Formula & Space group & Method & Result \\
\hline
Eu2Ir2O7 & Fd-3m & r²SCAN & O 2p PDOS per atom integrated over occupied states 4.8; centroid of the occupied O 2p PDOS (E$_{F}$ = 0) -4.40 eV \\
rhombohedral Pt$_{8}$La$_{3}$Ca & R3m & r²SCAN & formation energy from the elements -1.1 eV per atom \\
CuSc5S4 & C2/m & r²SCAN & formation energy from the elements -1.7 eV per atom \\
tetragonal InPd$_{7}$Te$_{2}$ & I4/mmm & r²SCAN & interband imaginary permittivity ε″ at 3 eV 8.5; interband imaginary permittivity ε″ at 5 eV 5.4 \\
tetragonal AgCuZr$_{6}$ & I4/mmm & r²SCAN & ρλ product along the least favorable axis 30.3 ×10⁻¹⁶ Ω m² \\
trigonal Be$_{2}$MgCaH$_{8}$ & P$\bar{3}$ & r²SCAN & energy above hull (E$_{hull}$) 5 meV per atom; E$_{coh}$ 2.82 eV per atom; calculated density 1.35 g/cm³ \\
monoclinic AlIn$_{2}$Sr$_{2}$ & C2/m & r²SCAN & perceptual lightness L* 79; CIE a* -3; b* value -1; C*$_{ab}$ 3 \\
hexagonal SnSrGe & P6$_{3}$/mmc & r²SCAN & Bader partial charge averaged over Sr sites 1.37 e; Bader partial charge averaged over Sn sites -0.47 e; Bader partial charge averaged over Ge sites -0.89 e \\
cubic InMgYLa & F$\bar{4}$3m & r²SCAN & reflectance dip wavelength 500 nm; reflectivity at the dip wavelength 55 % \\
monoclinic Ga$_{2}$Na$_{2}$Te$_{3}$ & C2/m & r2SCAN+rVV10 & atomic volume 29 Å³/atom \\
rhombohedral Mn$_{2}$S$_{3}$O$_{12}$ & R$\bar{3}$ & r2SCAN+U & average Bader volume of Mn 8.4 Å3; average Bader volume of S 3.5 Å3; average Bader volume of O 15.1 Å3 \\
monoclinic Zn$_{2}$MgSr$_{2}$ & C2/c & r²SCAN & N(E$_{F}$) 0.80 per eV per atom \\
orthorhombic PtLa$_{4}$Si$_{3}$ & Pmm2 & r²SCAN & elastic tensor component C$_{11}$ 109 GPa; elastic tensor component C$_{12}$ 57.3 GPa; elastic tensor component C$_{13}$ 49.5 GPa; elastic tensor component C$_{22}$ 119 GPa; elastic tensor component C$_{23}$ 52.8 GPa; elastic tensor component C$_{33}$ 86.5 GPa \\
monoclinic Cu$_{10}$Te$_{4}$S$_{13}$ & Cm & r²SCAN & Bader partial charge averaged over Cu sites 0.53 e; Bader partial charge averaged over Te sites 1.01 e; Bader partial charge averaged over S sites -0.72 e \\
trigonal V$_{10}$Ge$_{6}$N & P$\bar{3}$1m & r²SCAN & ρλ product along the least favorable axis 38.9 ×10⁻¹⁶ Ω m²; spin polarization P of the electric current -7 % \\
monoclinic Li$_{3}$LuB$_{2}$O$_{6}$ & P2$_{1}$/c & r²SCAN & b-axis electron effective mass 0.54 m_e; electron effective mass m$_{e}$* at 9° from the (001) normal 0.59 m_e; electron effective mass in a direction tilted 9 degrees from the a axis 0.77 m_e \\